Simulation summary

Calculations on Mg14NiZn (space group P-6m2) with r2SCAN meta-GGA yield a permittivity at 633 nm (ε1) of -34 and a permittivity at 633 nm (ε2) of 20.